Calculated properties

Calculations on NbAg2Au2 (space group Cm) with DFT (PBEsol) yield an electronic density of states near the Fermi level (within about 0.4 eV) of 0.755 states/eV per atom, a Voigt–Reuss–Hill shear modulus of 39.94 GPa, a polycrystalline Young's modulus (Hill) of 110.8 GPa, a frequency of the highest optical mode at Γ in the computed cell of 185.4 cm^-1, a mixing energy relative to NbAu₄ and NbAg₄ in the I4/m structure of -48.54 meV atom⁻¹ and an isotropic Poisson ratio (VRH) of 0.387.
With GAM, we obtain for monoclinic ZrHf₃Y₄Sb₄ (space group C2/m) an electronic density of states near the Fermi level (within about 0.4 eV) of 0.886 states/eV per atom and a mixing energy relative to YZrSb and YHfSb in the I4/mmm structure of -1.161 meV atom⁻¹.
With revTPSS, we obtain for tetragonal Co₄WMoTi₆ (space group I4/mmm) an electronic density of states near the Fermi level (within about 0.4 eV) of 0.936 states/eV per atom.
With OFR2, we obtain for monoclinic ordered Ru₅Si₀.₅Ge₀.₅ (space group C2/m) an electronic density of states near the Fermi level (within about 0.4 eV) of 1.056 states/eV per atom.